Calculated properties

Formula & Space group & Method & Polycrystalline shear wave velocity [km s⁻¹] & Debye temperature from elastic wave velocities [K] \\
\hline
MoCo8 & I4/mmm & DFT-PBEsol & 3.542 & 533.2 \\
Fr2Cs2CuBr3 & Cmmm & BLYP+SOC & 1.065 & 91.84 \\
ScSeF & Cmcm & DFT-PBEsol & 2.734 & 347.3 \\
AlIn5P6 & P-31m & DFT-HSE06 & 2.119 & 261.9 \\
LiSn2I5 & C2 & optB88-vdW & 1.256 & 121.0 \\
Sc2TiGaO & P4/mmm & DFT-HSE06 & 3.721 & 491.8 \\
Ag2GaBSeS3 & P1 & PET-OMAD-S (machine-learned potential) & 2.086 & 262.2 \\
CdZn3TeSSe2 & Amm2 & MACE-MPA-0 (machine-learned potential) & 1.913 & 215.8 \\
InGaAl2N4 & Amm2 & DFT-r2SCAN & 4.370 & 635.0 \\
GaAl3As4 & Cm & DFT-r2SCAN & 3.292 & 383.6 \\
V2FePd5 & I4/mmm & DFT-PBEsol & 2.855 & 396.7 \\
Mg2Hg4Se5S & Cm & DFT-PBEsol & 1.477 & 164.8 \\